Calculations on the reaction SiH(NMe2)3 → Si(NMe2)3* + H* (SiH(NMe2)3 = tris(dimethylamino)silane) at a full inhibitor layer of aniline (bound by aniline → C6H6N* + ½ H2; 1.9 per nm²), less one molecule per cell, on clean ruthenium (0001) surface (surface cell area 1.57 nm²) with rev-vdW-DF2//r²SCAN+rVV10 (remark: not checked against measurements) yield an energy change of reaction from isolated reactants to adsorbed products of -2.62 eV. Calculations on the dissociation of adsorbed MoH(CO)3 into adsorbed Mo(CO)3 and H on Mo(110) with optB88-vdW//rev-vdW-DF2 (remark: this method puts whole depositions too far uphill) yield a Δ$_{r}$E for separately adsorbed species of -0.52 eV. Calculations on surface decomposition of SiBr$_{2}$I$_{2}$* to SiBrI$_{2}$* + Br* on the Si termination of TiSi$_{2}$(111) in the C54 phase with r²SCAN+rVV10//rev-vdW-DF2 (remark: not checked against measurements) yield a Δ$_{r}$E for separately adsorbed species of -1.03 eV. Calculations on the reaction In(CH3)3(g) → In(CH3)2* + CH3* (dissociative adsorption; In(CH3)2 goes to the As atom and CH3 to the Ga atom) at two top atoms that surface each other across a trough (bare Ga and bare As) on clean (110) surface of GaAs (1.35 nm² supercell) with r²SCAN+rVV10 (remark: not checked against measurements) yield a ΔE$_{rxn}$ from the separated reactants to the product of -1.51 eV. With optB88-vdW//r²SCAN+rVV10, we obtain for the reaction O-H* + Ru(tmm)(CO)3 → O-Ru(CO)3(tmm·H)* (Ru(tmm)(CO)3 = tricarbonyl(trimethylenemethane)ruthenium) at a full inhibitor layer of pivalic acid (bound by tBuCOOH + OH* → C5H9O2* + H2O; 2.8 per nm²), less one molecule per cell, on a-SiO$_{2}$ slab with 4.1 surface OH per nm² (surface cell area 1.45 nm²) (remark: not checked against measurements; one patch of a glass that a learned potential made; the slab has a lower form) an energy change of reaction from isolated reactants to adsorbed products of -0.73 eV. Calculations on the etch step (*Si)SiCl3 → *SiCl + SiCl2(g) (SiCl2 leaving) on mono-H-terminated Si(111), one H per top-layer Si (1.15 nm² supercell) with ωB97M-V//r²SCAN+rVV10 with a CCSD(T) cluster correction (remark: not checked against measurements) yield a reaction energy to the adsorbed products, before desorption of 1.66 eV. Calculations on the reaction [C6H5S]* + MoCl5 → Cl* + [C6H5S]MoCl4 at a full inhibitor layer of benzenethiol (bound by PhSH + OH* → C6H5S* + H2O; 2.7 per nm²), less one molecule per cell, on a-Al$_{2}$O$_{3}$ slab with 7.2 surface OH per nm² (surface cell area 1.11 nm²) with rev-vdW-DF2//r²SCAN+rVV10 (remark: not checked against measurements; one patch of a glass that a learned potential made; the slab has a lower form) yield an energy change of reaction from isolated reactants to adsorbed products of -1.45 eV and a ΔE$_{r}$ for non-interacting reactants going to non-interacting products of -0.71 eV. Calculations on the reaction NiCl* → Ni* + Cl* on Al/Ni-terminated NiAl(110) precovered with 6.4 CH per nm² (supercell area of 0.94 nm²) with optB88-vdW//rev-vdW-DF2 (remark: this method puts whole depositions too far uphill; the surface itself rearranges; the layer rearranges into a lower form than its reference; the layer has a lower arrangement that the search missed) yield a Δ$_{r}$E for separately adsorbed species of -0.26 eV. With RPBE//rev-vdW-DF2, we obtain for the reaction SiH2I2* → SiHI2* + H* on Si-terminated HfSi(210) (axes b < c < a) (remark: not checked against measurements; an adsorbate has partly split) a Δ$_{r}$E for separately adsorbed species of -0.27 eV. Calculations on the reaction Al(C2H5)2(Cp)* → Al(C2H5)2* + (Cp)* on Al/Co-terminated CoAl(110) with optB88-vdW//rev-vdW-DF2 (remark: this method puts whole depositions too far uphill) yield a Δ$_{r}$E for separately adsorbed species of 0.25 eV. Calculations on scission of SiCl$_{2}$I* into SiCl$_{2}$* and I* on the (100) face of the δ phase of Ni$_{2}$Si terminated by Ni (axes b < a < c) with r²SCAN+rVV10//rev-vdW-DF2 (remark: not checked against measurements; a bond is so stretched that an adsorbate may be little more than its pieces) yield a Δ$_{r}$E for separately adsorbed species of -0.50 eV. Calculations on the fragmentation of adsorbed Al(CH$_{3}$)$_{2}$Cl$_{2}$ into Al(CH$_{3}$)Cl$_{2}$ and CH$_{3}$ adspecies on Al-terminated Al$_{3}$Ta(110) with r²SCAN+rVV10//rev-vdW-DF2 (remark: this method puts whole depositions too far uphill) yield a Δ$_{r}$E for separately adsorbed species of -0.49 eV. With ωB97M-V//r²SCAN+rVV10, we obtain for the reaction BuSH → SBu* + H* (by S-H scission; BuSH = butanethiol) on pristine amorphous HfO$_{2}$ (surface cell area 1.19 nm²) (remark: not checked against measurements; one patch of a glass that a learned potential made) a reaction energy to the adsorbed products relative to the separated reactants (annealed surface) of -2.32 eV. Calculations on the reaction HfCl4 → HfCl3* + Cl* at a full inhibitor layer of aniline (bound by aniline → C6H6N* + ½ H2; 4.5 per nm²), less one molecule per cell, on bare TiN(100) (1.78 nm² cell) with optB88-vdW//r²SCAN+rVV10 (remark: not checked against measurements) yield an energy change of reaction from isolated reactants to adsorbed products of -2.61 eV. Calculations on H loss from CH$_{2}$NH$_{2}$* to give CHNH$_{2}$* and H* on the Si-terminated (10$\bar{1}$1) facet of hexagonal-phase MoSi$_{2}$ with RPBE//rev-vdW-DF2 (remark: not checked against measurements; the surface itself rearranges) yield a Δ$_{r}$E for separately adsorbed species of 0.22 eV. Calculations on the reaction SiH3SiH2* → SiH3* + SiH2* on W(110) with rev-vdW-DF2 (remark: not checked against measurements; an adsorbate has partly split) yield a Δ$_{r}$E for separately adsorbed species of -0.12 eV. With rev-vdW-DF2, we obtain for loss of a C atom from CCO* to the Pt(111) surface, leaving CO* + C* (remark: not checked against measurements) a Δ$_{r}$E for separately adsorbed species of -0.63 eV. Calculations on the etch step *TiF + *F → TiF2(g) (the Ti is an adatom, and takes F from the terrace) on Ti(0001) with 0.8 F per nm² on its terrace (1.19 nm² cell) with rev-vdW-DF2//r²SCAN+rVV10 (remark: not checked against measurements; its electronic state is in doubt; r2SCAN+rVV10's magnetism here may be an artefact; the open-shell product is less sure) yield an E$_{rxn}$ to the isolated products of 4.48 eV, a desorption energy of the gaseous reaction product of 3.94 eV and a desorption energy of the gaseous product from its lowest adsorbed form found of 4.31 eV. Calculations on the reaction Zr-O + H2O → Zr-OH + H-O of one molecule with one Zr-O bond in amorphous-phase Zr$_{2}$Al$_{2}$O$_{7}$ (for cleavage of one typical Zr–O bond of length 2.28 Å, Zr center bound to 8 O, departing O bound to 2 Al and 2 Zr, angles at O of 99°, 102° and 135° to the bond) with r²SCAN+rVV10 (remark: this method missed its lab check on reaction energies; a learned potential made the glass; other bonds change too; the search is unsure in glasses with a metal; the attacked bond doesn't fully break) yield a reaction energy ΔE referenced to the isolated molecule and the bare glass, negative if favorable of 1.50 eV. Calculations on the reaction Co(Cp)* → Co* + (Cp)* on Co(0001) with RPBE//rev-vdW-DF2 (remark: this method puts whole depositions too far uphill) yield a Δ$_{r}$E for separately adsorbed species of 0.72 eV. With HSE06-D3(BJ)//r²SCAN+rVV10, we obtain for the reaction PH2(tBu) → C4H10P* + H* (by P-H scission, with the H going to the surface's N or O, opening one of the surface's Si-N bonds; PH2(tBu) = (tert-butyl)phosphine) on amorphous Si$_{2}$N$_{2}$O (1.7 NH$_{2}$/nm², 3.4 OH/nm², 3.4 NH/nm²) (surface cell area 1.18 nm²) (remark: not checked against measurements; its edge-sharing tetrahedra may be unusually reactive; one patch of a glass that a learned potential made; the slab has a lower form) a reaction energy to the adsorbed products relative to the separated reactants (annealed surface) of -0.61 eV. Calculations on H atom transfer from adsorbed CH$_{3}$C to the Al-terminated Al$_{3}$Ti(110) surface, leaving CH$_{2}$C* with r²SCAN+rVV10//rev-vdW-DF2 (remark: not checked against measurements) yield a Δ$_{r}$E for separately adsorbed species of 0.25 eV. Calculations on the etch step *IrCl2 + *Cl → IrCl3(g) (the Ir is an adatom, and takes Cl from the terrace) on (111) surface of iridium carrying 1.0 Cl per nm² on the terrace (1.02 nm² supercell) with r²SCAN+rVV10 (remark: not checked against measurements; other bonds change too; the initial surface has a lower form; the open-shell product is less sure) yield an E$_{rxn}$ to the isolated products of 4.76 eV. Calculations on the reaction Ti(N(CH3)2)* → Ti* + N(CH3)2* on Si-terminated TiSi(210) (axes b < c < a) with RPBE//rev-vdW-DF2 (remark: this method puts whole depositions too far uphill) yield a Δ$_{r}$E for separately adsorbed species of 0.94 eV.